DFT (r2SCAN) gives Co2WNb (P-1, #2) (remark: the magnetic order is undecided) a magnetic moment of 0.9 μB/atom. DFT (r2SCAN) predicts that the (111) surface plane of MoTiLaSrO6 (Pmmm, #47) has a surface energy of 1.3 J/m2.